Computed values

* NbSiC2 (P63mc): PET-OMat-S (machine-learned potential) (remark: without LO-TO splitting) highest optical phonon frequency at Γ 708 cm-1
* CoPt (#221): MACE-MPA-0 (machine-learned potential) (remark: without LO-TO splitting) highest optical phonon frequency at Γ 173 cm-1
* ordered In0.25Ga0.75P0.25Sb0.75 (#160): PET-OMAD-S (machine-learned potential) (remark: without LO-TO splitting) highest optical phonon frequency at Γ 299 cm-1
* CsCl-type ruthenium monoaluminide, +1% (001) biaxial strain: DFT (PBEsol) (remark: without LO-TO splitting) highest optical phonon frequency at Γ 317 cm-1